First-principles data

δ-tungsten mononitride, +2% biaxial strain in the (10-10) plane by r²SCAN+SOC => density of states within about 0.2 eV of the Fermi level 0.540 states/eV per atom, mean Fermi velocity 6.543 10⁵ m/s
TlSbTe2 (thallium antimony telluride) [R3m] by HSE => density 7.001 g/cm³, mean distance to the nearest neighbour 3.137 Å, lattice constant a 4.395 Å, lattice constant c 24.72 Å, mean distance from the Sb site to its 6 nearest neighbours 3.075 Å [experiment: TlSbTe2 (R-3m): density 7.26 g/cm³]
MgSn4Se5 [C2/m] by SevenNet-l3i5 (machine-learned potential) => bulk modulus 47 GPa
Ba2ScO3F [P4/nmm] by HSE (remark: without LO-TO splitting) => highest zone-center phonon 604 cm-1
Y2ZrScP2 [Immm], +1.6% biaxial strain in the (001) plane, other dimensions held by GGA-PBEsol (remark: without LO-TO splitting) => highest zone-center phonon 265 cm-1
I3F [Cmc21] by HSE06+D3 => density 4.249 g/cm³, mean distance to the nearest neighbour 2.395 Å, lattice constant a 8.079 Å, lattice constant b 9.410 Å, lattice constant c 8.219 Å, mean distance from the I site to its first shell of neighbours 2.527 Å
CdGeAsSb [Cc], +1% biaxial strain in the (100) plane by PET-OMat-S (machine-learned potential) => energy relative to the unstrained cell 1.768 meV/atom, mean in-plane stress, positive in tension 0.919 GPa
wolframite-type gallium tantalate [P2/c], +1% uniaxial strain along [100], other dimensions held by r²SCAN => calculated smallest direct gap 4.258 eV
NaTlInNbTe4 [I222] by LAK (remark: doubtful: it includes the strain energy of another functional's geometry) => formation energy -0.49 eV/atom
BaPtSeO6 [P312], on the lattice of BaPtTeO6 by r²SCAN => calculated smallest direct gap 2.083 eV
ordered Cd0.25Zn0.5Hg0.25Se0.25Te0.75 [Cm], +2% biaxial strain in the (001) plane by HSE => volume 31.0 Å³/atom
Fr2CsCuF6 [Fm-3m], on the lattice of Fr2CsAgF6 by HSE (remark: without LO-TO splitting) => highest zone-center phonon 466 cm-1